Computed values

Calculations on V2PtN (Cmcm) with r²SCAN yield a mean atomic volume of 11.5 Å3/atom.

With r2SCAN+U, we obtain for Sr10CoFe4Mo5O30 (P1) a shortest Mo–O bond length of 1.89 Å, a shortest Fe–O bond length of 2.03 Å, a shortest Co–O bond length of 2.07 Å and a shortest Sr–O bond length of 2.52 Å.

Calculations on HfNbS4 (P2/m) with r2SCAN+rVV10 yield a mean atoms-in-molecules (AIM) basin volume for Hf of 11.9 Å3, a mean atoms-in-molecules (AIM) basin volume for Nb of 12.3 Å3 and a mean atoms-in-molecules (AIM) basin volume for S of 25.9 Å3.

With r²SCAN, we obtain for VW4Cr5 (P4/mmm) a colour parameter L* of 81, an a* coordinate in CIELAB color space of 0.00, a b* coordinate in CIELAB colour space of 2 and a C* value in CIELAB color space of 2.

With r2SCAN+rVV10, we obtain for C8H8ClNO6 (P-1) a hull distance of 529 meV atom⁻¹, a cohesion energy of 4.58 eV/atom and a density of 1.79 g/cm3.

Calculations on C8H8CdN6S2 (P21/c) with r2SCAN+rVV10 yield a c-axis hole effective mass of 1.4 m0 and an effective hole mass parallel to b of 10 m0.

Calculations on DyHIBr (R3m) with r2SCAN+rVV10 (remark: 4f levels left out) yield a calculated energy band gap of 3.57 eV.

With r2SCAN+rVV10, we obtain for C6H18N4O7S2 (P-1) a density of states effective mass for electrons of 9.8 m0, an effective DOS Nc (T = 300 K) of 7.7e+20 per cm³, a CB1–CB2 separation of 0.00 eV, an effective mass (holes) of 35 m0, a valence-band density-of-states effective mass of 14 m0 and an effective density of states at the valence band edge at 300 K of 1.3e+21 per cm³.